DFT results

[Ru(C2H6O2)(H2O)4]³⁺ in aqueous solution, octahedral, doublet, ligand bound by 2 alcohol OH, protonated at coordinated alcohol O ×2; ligand, in any protonation state: ethylene glycol by ωB97M-V/SMD//B3LYP-D4 with no outer waters => intrinsic atomic orbital charge on Ru 1.44 e, intrinsic atomic orbital charge on the ethylene glycol ligand 0.53 e, mean intrinsic atomic orbital charge per water ligand 0.26 e, intrinsic atomic orbital charge on the most positive H 0.460 e, spin population on Ru 0.92
aqueous [Ru(C2H4NO2)(H2O)4]²⁺, octahedral, doublet, ligand bound by 1 amine N and 1 carboxyl O; ligand, in any protonation state: glycinate by ωB97M-V/SMD//B3LYP-D4 with no outer waters => intrinsic atomic orbital charge on Ru 1.35 e, intrinsic atomic orbital charge on the glycinate ligand -0.25 e, mean intrinsic atomic orbital charge per water ligand 0.23 e, intrinsic atomic orbital charge on the most positive H 0.455 e, spin population on Ru 0.91
aqueous [Ru(HO2)(OH)(H2O)4]⁺ ion, octahedral, doublet, ligand bound by 1 O, protonated at O; ligand, in any protonation state: peroxide by ωB97M-V/SMD//B3LYP-D4 with no outer waters => intrinsic atomic orbital charge on Ru 1.31 e, intrinsic atomic orbital charge on the HO2 ligand -0.48 e, mean intrinsic atomic orbital charge per water ligand 0.17 e, intrinsic atomic orbital charge on the hydroxide ligand -0.52 e, intrinsic atomic orbital charge on the most positive H 0.441 e, spin population on Ru 0.84
[Ru(C2H8N2)(H2O)4]³⁺ in aqueous solution, octahedral, doublet, ligand bound by 2 amine N; ligand, in any protonation state: ethylenediamine by ωB97M-V/SMD//B3LYP-D4 with no outer waters => intrinsic atomic orbital charge on Ru 1.34 e, intrinsic atomic orbital charge on the ethylenediamine ligand 0.74 e, mean intrinsic atomic orbital charge per water ligand 0.23 e, intrinsic atomic orbital charge on the most positive H 0.458 e, spin population on Ru 0.96
[Ru(C4H5O6)(H2O)4]2+ (solvent: water), octahedral, doublet, ligand bound by 1 alcohol O and 1 carboxyl O, protonated at alcohol O and carboxyl O ×2; ligand, in any protonation state: L-tartrate by ωB97M-V/SMD//B3LYP-D4 with no outer waters => intrinsic atomic orbital charge on Ru 1.36 e, intrinsic atomic orbital charge on the L-tartrate ligand -0.17 e, mean intrinsic atomic orbital charge per water ligand 0.20 e, intrinsic atomic orbital charge on the most positive H 0.452 e, spin population on Ru 0.85
[Ru(NH3)2(OH)(H2O)3]2+ (solvent: water), octahedral, doublet by ωB97M-V/SMD//B3LYP-D4 with no outer waters => intrinsic atomic orbital charge on Ru 1.28 e, mean intrinsic atomic orbital charge per ammonia ligand 0.32 e, mean intrinsic atomic orbital charge per water ligand 0.18 e, intrinsic atomic orbital charge on the hydroxide ligand -0.46 e, intrinsic atomic orbital charge on the most positive H 0.446 e, spin population on Ru 0.87
[Ru(H2O)6]³⁺ in aqueous solution, octahedral, doublet by ωB97M-V/SMD//B3LYP-D4 with no outer waters => intrinsic atomic orbital charge on Ru 1.47 e, mean intrinsic atomic orbital charge per water ligand 0.26 e, intrinsic atomic orbital charge on the most positive H 0.459 e, spin population on Ru 0.92
[Ru(NH2OH)2(H2O)4]2+ (solvent: water), octahedral, singlet, ligand bound by 2 amine N, protonated at O on N ×2; ligand, in any protonation state: hydroxylamine by ωB97M-V/SMD//B3LYP-D4 with no outer waters => intrinsic atomic orbital charge on Ru 0.84 e, mean intrinsic atomic orbital charge per NH2OH ligand 0.24 e, mean intrinsic atomic orbital charge per water ligand 0.17 e, intrinsic atomic orbital charge on the most positive H 0.440 e
aqueous [Ru(C2H3N3)(H2O)5]³⁺, octahedral, doublet, ligand bound by 1 ring N, protonated at ring N; ligand, in any protonation state: 1,2,4-triazole by ωB97M-V/SMD//B3LYP-D4 with no outer waters => intrinsic atomic orbital charge on Ru 1.40 e, intrinsic atomic orbital charge on the 1,2,4-triazole ligand 0.39 e, mean intrinsic atomic orbital charge per water ligand 0.24 e, intrinsic atomic orbital charge on the most positive H 0.458 e, spin population on Ru 0.93
aqueous [Ru(S2O3)(H2O)5]⁺, octahedral, doublet, ligand bound by 1 S; ligand, in any protonation state: thiosulfate by ωB97M-V/SMD//B3LYP-D4 with no outer waters => intrinsic atomic orbital charge on Ru 1.17 e, intrinsic atomic orbital charge on the S2O3 ligand -1.10 e, mean intrinsic atomic orbital charge per water ligand 0.19 e, intrinsic atomic orbital charge on the most positive H 0.448 e, spin population on Ru 0.82
[Ru(HSO4)(H2O)5]2+ (solvent: water), octahedral, doublet, ligand bound by 1 sulfuryl O, protonated at sulfuryl O; ligand, in any protonation state: sulfate by ωB97M-V/SMD//B3LYP-D4 with no outer waters => intrinsic atomic orbital charge on Ru 1.43 e, intrinsic atomic orbital charge on the hydrogen sulfate ligand -0.65 e, mean intrinsic atomic orbital charge per water ligand 0.24 e, intrinsic atomic orbital charge on the most positive H 0.462 e, spin population on Ru 0.91